{"compound": "SrIn", "space_group": "R-3m", "system": "initial space group R-3m", "method": "r²SCAN+D3(BJ)-ATM", "density of states within about 0.2 eV of the Fermi level [states/eV per atom]": 0.221, "mean Fermi velocity [10⁵ m/s]": 2.956}
{"compound": "KCuF6", "space_group": "R-3", "method": "r²SCAN", "shear modulus (Hill average) [GPa]": 9.54, "Young's modulus (Hill average) [GPa]": 25.02, "elastic constant C11 [GPa]": 38.52, "elastic constant C12 [GPa]": 14.03, "elastic constant C13 [GPa]": 10.55, "elastic constant C33 [GPa]": 51.95}
{"compound": "HgIn4Sb4Se", "space_group": "R3m", "system": "ε_[11-20] = -0.8%, uniaxial", "method": "r²SCAN", "energy relative to the unstrained cell [meV/atom]": 0.367, "uniaxial stress, positive in tension [GPa]": -0.437}
{"compound": "CdHgZn4Se6", "space_group": "P3m1", "method": "LDA", "volume [Å³ per atom]": 24.0}
{"compound": "TaHf5O12", "space_group": "C2/m", "method": "r²SCAN", "volume [Å³ per atom]": 12.3}
{"compound": "W2MoSe6", "space_group": "P-6m2", "system": "at 1 GPa", "method": "GFN1-xTB (tight binding)", "calculated smallest direct gap [eV]": 1.384}
{"compound": "Na2ThAs2", "space_group": "P-3m1", "method": "HSE06", "density [g/cm³]": 5.399, "mean distance to the nearest neighbour [Å]": 2.919, "lattice constant a [Å]": 4.474, "lattice constant c [Å]": 7.592, "mean distance from the As site to its 7 nearest neighbours [Å]": 2.986}
{"compound": "AZTS", "space_group": "Ama2", "method": "SevenNet-l3i5 (machine-learned potential)", "formation energy [eV per atom]": -0.38}
{"compound": "W6CoPtNi4", "space_group": "Amm2", "method": "PBEsol+DMFT", "largest lasting moment of a d shell in the paramagnet [μB]": 0.229, "largest instantaneous moment of a d shell [μB]": 1.478, "mass enhancement of the quasiparticles": 1.212}
{"compound": "Sc5IrIn4", "space_group": "P4/mmm", "method": "MACE-MPA-0 (machine-learned potential)", "remark": "without LO-TO splitting", "highest zone-center phonon frequency [cm⁻¹]": 233}
{"compound": "Sb2O5", "space_group": "Pbam", "method": "LAK", "remark": "doubtful: it includes the strain energy of another functional's geometry", "energy relative to the C2/c structure [meV/atom]": 52.02}
{"compound": "ordered AlP0.5Sb0.5", "space_group": "I-42d", "method": "GLLB-SC", "calculated band gap [eV]": 2.11}
{"compound": "C8H7ClO2Ru", "space_group": "P-1", "system": "at 2 GPa", "method": "HSE06+D3", "longest distance from C to its first shell of neighbours [Å]": 1.479, "change in volume [%]": -13.36}
{"compound": "ordered MgHf0.5Zr0.5N2", "space_group": "P2/m", "system": "-1% isotropic strain within the (001) plane", "method": "GGA-PBEsol", "hole mass (harmonic mean over directions) [m_e]": 0.469, "energy relative to the unstrained cell [meV/atom]": 3.241, "mean in-plane stress, positive in tension [GPa]": -4.713}
{"compound": "cubic perovskite lithium metatantalate", "method": "GGA-PBEsol", "remark": "doubtful", "hole mass (harmonic mean over directions) [m_e]": 1.683}
{"compound": "HfRh2P2", "space_group": "P-3m1", "method": "r²SCAN", "formation energy [eV per atom]": -1.06}